Calculated properties

crystal & space group & system & functional & remark & result \\
\hline
rhodium aluminide (RhAl) & No. 221 & Cd diffusion via vacancies, on Al's site, paired with a vacancy of Al & PBEsol on r²SCAN geometries & not checked against measurements & impurity–vacancy binding energy (positive if attractive) -0.05 eV \\
sinoite (disilicon dinitride oxide) & - & P(Si)-B(Si) pair, charge +1, spin 1/2, about C1 symmetry, nucleus: Si with 1 O at 1.61 Å and 3 N at 1.70 to 1.82 Å, 1.82 Å from the atom with the most spin & DD-PBE0 on HSE06 geometries & not fully relaxed; the isotropic part lacks core polarization & isotropic hyperfine interaction with the ²⁹Si nucleus 26.0 MHz; anisotropic part b of the silicon-29 hyperfine interaction (where A∥ = a + 2b) 0.39 MHz \\
amorphous gallium-zinc oxide (1:1 Ga:Zn) & - & Zn atom (bonded to 4 O; 3.76 Å from the defect) at interstitial H (charge +1; as a hydroxyl; nearest metals Zn at 2.5 Å, Ga at 2.5 Å, Zn at 2.5 Å, Zn at 2.6 Å and Ga at 2.8 Å) & LAK on r²SCAN geometries & such values missed their lab check; a learned potential made the glass; includes a lasting rearrangement of the glass & zinc-67 quadrupolar coupling C_Q -18.0 MHz \\
2×1-reconstructed Si(001) surface with its top layer of Ge, otherwise clean & - & reaction SbH* → Sb* + H* (decomposition of an adsorbed fragment; the group's H moves to a surface Ge atom that is two bonds from its site) bridging the two atoms of one dimer (Ge and Ge), 2.36 nm² cell & RPBE//r²SCAN+rVV10 & r2SCAN+rVV10 missed its lab check on barriers; a spin crossing wasn't calculated; the path was followed in a higher electronic state & activation energy E_a 0.75 eV; activation energy of the backward reaction 0.55 eV \\
boron nitride (BN) & No. 216 & S(N)-O(N) pair, charge +1, spin 1/2, about Cs symmetry, nucleus: N with 4 B at 1.53 to 1.58 Å, 4.0 Å from the atom with the most spin & PBEsol on HSE06 geometries & this charge is never the stable one; the sign means little, as η is near 1 & e²Qq/h (¹⁴N) -0.38 MHz \\
hydroxylated monoclinic HfO2(-111), with 2.3 terminal OH and 2.3 bridging OH per nm² & - & surface Hf atom (bonded to 6 O, and to Cl of the adsorbate; 1.8 Å below the adsorbate-free surface's top heavy atom) beside intact adsorbed SiMe2Cl2, coverage 0.76 per nm² & PBEsol ΔSCF on r²SCAN+rVV10 geometries & its lab check passed, but had no case like this; partly dissociated, with a bond stretched by over 18%; at best metastable, as a reacted form is lower; less sure for a transition metal in a compound & Hf 4f7/2 binding energy shift relative to the substrate peak 0.07 eV \\
the reaction SiH3CH3* → CH3* + SiH3* on Si-terminated CoSi2(111) precovered with 0.7 iPr-dad per nm² & - & 1.49 nm² cell, iPr-dad: 1,4-diisopropyl-1,4-diazabutadiene & RPBE//rev-vdW-DF2 & the clean surface's cell may differ in width & ΔE_TS relative to the clean surface (gas-phase reference for both) 0.27 eV \\
third transition state in the aqueous cleavage of the Si-Si bond of SiH2(SiH3)-SiH3 (a cluster model of silicon) by F⁻ & - & 4 further explicit waters, etchant at 1 mol/L, associative path; at this point: 2 H transfers & B3LYP-D4/C-PCM & - & Si–Si distance to the leaving group 4.307 Å; modulus of the imaginary frequency ω_i 1227 cm-1 \\
the aqueous cleavage of the Si-Si bond of Si(SiH3)3-SiH3 (a cluster model of silicon) by water (helped by NH3) & - & 3 further explicit waters, etchant at 1 mol/L, associative path & B3LYP-D4/C-PCM & this method missed its lab check & G(top) − G(bottom) at 25 °C for the two points that set the ωB97M-V barrier 123.5 kJ mol⁻¹ \\
a-SiO2 carrying 1.4 free OH nm⁻² & - & ligand transfer O* + BF3 → O-BF2* + F*, which hands F to a top Si atom (originally bonded to 4 O), 1.45 nm² cell & rev-vdW-DF2//r²SCAN+rVV10 & not checked against measurements; one patch of a glass that a learned potential made; the site is in a strained three-membered ring; the surface is metastable, as it has a lower form & adsorption energy of the reactant in the initial state, negative when bound -0.39 eV; reaction energy ΔE_r from the isolated reactants to the product -1.64 eV \\
titanium disilicide (TiSi2) & No. 70 & free-standing 1.24 nm thick (010) film, with a the shortest axis and c the longest, 18 atomic layers, both faces Si-terminated and cut 0.72 Å above the next Ti layer, with 4.9 Cl atoms/nm² adsorbed in an ordered layer on the top face, 300 K, current along [10-1] & r2SCAN & not checked against measurements & ballistic conductance per unit width 5.65 G₀/nm; area-normalized ballistic conductance 0.355 ×10¹⁵ S/m²; (G_bal/A)/(G_bal/A)_bulk 0.609; bulk-normalized conductivity (CRTA, same τ as bulk) 0.400; ballistic conductance normalized to the clean-film value in the same crystallographic direction 0.768 \\
clean Ru(0001) surface & - & C atom (bonded to H, 2 C and Ru; one of 5 alike) of intact adsorbed Ru(EtCp)2, coverage 0.99 per nm² & r²SCAN ΔSCF on r²SCAN+rVV10 geometries & not checked against measurements; at best metastable, as a reacted form is lower & initial-state part of the C 1s shift (relative to C bonded to H, 2 C and Ru in gaseous Ru(EtCp)2, a mean over 5 such atoms, after adding the adsorbate-free surface's work function) 2.10 eV \\
wurtzite AlN with Ca on 8.33% of the cation sites and Hf on 8.33% of the cation sites & - & (0001) film at -3% biaxial strain, one quasi-random Al40Ca4Hf4N48 cell, lowest unconstrained path found for polarization reversal in 48 formula units & HSE06 on r²SCAN+rVV10 geometries & not checked against measurements & energy barrier for polarization reversal 86.3 meV per formula unit \\
reaction Al(hfac)Cl2* → Al(hfac)Cl* + Cl* on Al/Cu-terminated η2-CuAl(001) (axes b < c < a) & - & hfac: hexafluoroacetylacetonate & r²SCAN+rVV10//rev-vdW-DF2 & the same calculation in rev-vdW-DF2 missed its lab check & activation barrier relative to the adsorbed reactant 0.10 eV; TS energy vs. gas-phase reactant -3.25 eV \\
a Si dangling bond (backed by three O) near the interface of SiO2 on Si(001) (model 2) & - & 2.6 Å into the amorphous SiO2 from interface 1, total charge 0, reaction: Si• + NH3 → Si-NH2 + H & HSE06 & one path at one site in one model; the bonds that change differ from those named; the released atom ends up bonded, not free; only one step of a longer route, starting from an intermediate; not checked against measurements & energy at the top of the minimum-energy path relative to the unreacted neutral dangling bond and isolated NH3 0.25 eV; final-state energy, E_FS, with the bare neutral dangling bond and NH3 in the gas phase as the energy zero -0.66 eV \\
layered hexagonal phase of Al0.75Sc0.25N with hafnium on 6.25% of the cation sites and a compensating cation-vacancy concentration of 2.08% of those sites, constrained to stay flat & - & clamped to the wurtzite phase's (0001) plane at -3% biaxial strain, one quasi-random Al32Sc12Hf3N48 cell & r²SCAN+rVV10 & not checked against measurements & a-axis lattice constant 3.175 Å; c-axis length 4.695 Å \\
amorphous indium-zinc oxide (1:5 In:Zn) & - & In atom (bonded to 4 O; to 5 O without the defect; 2.42 Å from the defect) at an O vacancy (charge +2; the missing O was bonded to 2 In and 2 Zn; nearest metals In at 2.4 Å, In at 2.5 Å, Zn at 2.6 Å, Zn at 2.6 Å and Zn at 3.4 Å) & r2SCAN & such values missed their lab check, which had only other elements; a learned potential made the glass & ¹¹⁵In NMR quadrupolar coupling parameter C_Q -290 MHz; EFG tensor asymmetry 0.28 \\
PtSSe (Se-Pt-S from the bottom) on PtS2 bilayer as its top layer slides from the AbC AcB into the AbC BaC stacking & - & sites lettered from the bottom, anions in capitals, strained to a common lattice & optB86b-vdW & not checked against measurements & lattice parameter a 3.582 Å; change in the electrostatic potential discontinuity, top-side minus bottom-side vacuum -188.1 mV; magnitude of ΔP_2D/2 on switching (out-of-plane dipole per unit area) 0.833 pC/m \\
the reaction Ti(CH3)Cl3* + H* → Ti(CH3)Cl2* + HCl* on Si/Ti-terminated Ti5Si3(0001) & - & - & harmonic transition-state theory on r²SCAN+rVV10//rev-vdW-DF2 & the same calculation in rev-vdW-DF2 missed its lab check on barriers; run without spin, with rev-vdW-DF2's change with spin added; the program warned about an electronic state; probably too high; no saddle, and the path may rise further & base-10 logarithm of the per-site forward rate constant in s⁻¹ at 200 °C and unit coverages -23.6; base-10 logarithm of the per-site forward rate constant in s⁻¹ at 300 °C and unit coverages -17.1; base-10 logarithm of the per-site forward rate constant in s⁻¹ at 400 °C and unit coverages -12.6; common logarithm of the rate constant of the back reaction in s⁻¹ per site, at 300 °C and unit coverages -2.3 \\
(110) face of GaP, otherwise bare & - & reaction CH3* → CH2* + H* (decomposition of an adsorbed fragment; the group's H moves to a surface P atom that is three or more bonds from its site, and its C atom bonds to a surface Ga atom that is two bonds from its site) at two bonded surface atoms (Ga-CH3 and P-H), 1.25 nm² cell & r²SCAN+rVV10 & - & change in the supercell dipole moment along the outward surface normal from the pre-reaction surface to the TS 0.01 e Å; change in the cell's outward dipole with the products adsorbed, from the surface before the step 0.08 e Å \\
gaseous WI & - & name: tungsten monoiodide & binary-encounter-Bethe (BEB) theory on G0W0 levels//ωB97X-D3(BJ) & not checked against measurements & total ionisation cross section σ_ion for 8 eV electrons 0.0305 Å²; total ionisation cross section σ_ion for 10 eV electrons 0.986 Å²; total ionisation cross section σ_ion for 12 eV electrons 2.87 Å²; total ionisation cross section σ_ion for 15 eV electrons 5.53 Å²; total ionisation cross section σ_ion for 20 eV electrons 8.57 Å²; total ionisation cross section σ_ion for 30 eV electrons 11.7 Å² \\
cubic AlSb & - & Bi on Al's site & DD-RSH-CAM & - & ZPL position for electron capture by a center of charge +1 1.07 eV \\
bare (100) face of TiN & - & F atom (in C4F5; bonded to C; one of 4 alike) of reacted hexafluorobutadiene (split into C4F5 (on Ti) and F (on Ti)), coverage 0.86 per nm² & r²SCAN ΔSCF on r²SCAN+rVV10 geometries & not checked against measurements; other products may be lower & initial-state part of the F 1s shift (relative to F bonded to C in gaseous C4F6, F-C 1.31 Å, after adding the adsorbate-free surface's work function) -1.82 eV \\
GeSe glass & - & reaction Ge-Se + CH3OH → Ge-OCH3 + H-Se of one molecule with one Ge-Se bond, at one 2.36 Å bond picked for a low transition state, with the attacked Ge bonded to 4 Se, and the leaving Se to 2 Ge at an angle of 97° to the bond & r²SCAN+rVV10 & a learned potential made the glass; a higher saddle may lie on the way & zero-point energy (ZPE) contribution to the transition state energy, referenced to the isolated molecule and the empty glass -0.11 eV \\
O-site Cl dopant in a-Ga2O3 & - & at an O site originally bonded to Ga at 1.81 Å, Ga at 1.89 Å, Ga at 1.90 Å & r2SCAN & a learned potential made the glass; not checked against measurements; one site in one model; includes a lasting rearrangement of the glass & energy change on filling the oxygen vacancy from ½Cl2 (charge 0 before and +1 after, Fermi level at the conduction band edge, negative if favourable) -0.83 eV \\
hydrogen–oxygen-vacancy complex in the vicinity of the Ge(001)–GeO2 interface & - & 0.4 Å into the amorphous GeO2 from interface 1 & r2SCAN & one site in one model; shallow levels aren't counted; the passivant doesn't stay bonded at the defect & equilibrium charge state at E_F = E_VBM of Ge 1 e; most stable charge state for a Fermi level at the Ge conduction-band edge -1 e \\
CuAu-type InGaAs2 & - & point defect Ag(Ga), net spin 1 μB at charge -1 and 0 μB at charge -2 & DD-r²SCAN & from an extrapolated curve; such barriers missed their lab check, and real ones can be far lower & classical hole-capture energy barrier from the crossing of the configuration-coordinate curves, initial charge -2 0.65 eV \\
gas-phase ion-pair formation e⁻ + ZnHPh → ZnPh⁺ + H⁻ + e⁻ & - & - & CCSD(T)//ωB97X-D3(BJ) & not checked against measurements & thermodynamic threshold energy at 0 K 9.78 eV \\
a free-standing (010) film of 6 cation layers cut from polar orthorhombic (Pca21) Hf0.5Zr0.5O2 & - & polar axis c, Hf and Zr in alternate planes, 2×1 cell, bare, doped with 1 Ti for Hf per 53 Å² cell, dopants in the second cation layer & one-shot HSE06 on r²SCAN+rVV10 orbitals and geometries & the same calculation in r2SCAN+rVV10 missed its lab check & ΔE_seg(Ti) referenced to the slab centre (favourable if < 0) -0.454 eV per Ti \\
polar o-phase (Pca21) ZrO2 (011) film with 10 layers of metal ions and vacuum on both sides & - & polar axis c, bare & r²SCAN+rVV10 & not checked against measurements; includes the effect of the field from its faces' net charge; it may have no barrier to the lower form; only metastable & surface excess energy per unit area relative to the parent crystal, averaged over both sides 2.106 J/m²; ΔE vs. bulk monoclinic (P21/c) 532.1 meV per cation; energy relative to the most stable structure found for this film 115 meV per cation \\
the gas-phase ligand exchange Ni(CH2CHCH2)2 + GeH4 → NiH(CH2CHCH2) + GeH3CH2CHCH2 & - & - & transition-state theory with Eckart tunneling on ωB97M-V//ωB97X-D3(BJ) & not checked against measurements & log10(k_∞/cm³ molecule⁻¹ s⁻¹) at 100 °C -26.5; log10(k_∞/cm³ molecule⁻¹ s⁻¹) at 200 °C -22.7; log10(k_∞/cm³ molecule⁻¹ s⁻¹) at 300 °C -21.0; log10(k_∞/cm³ molecule⁻¹ s⁻¹) at 400 °C -19.8 \\
gaseous Ir(hfac)(C2H4) & - & name: (ethylene)(hexafluoroacetylacetonato)iridium & binary-encounter-Bethe (BEB) theory on G0W0 levels//ωB97X-D3(BJ) & not checked against measurements & total electron-impact ionization cross section at the peak 31.2 Å²; peak position of the electron-impact ionization cross section 90 eV \\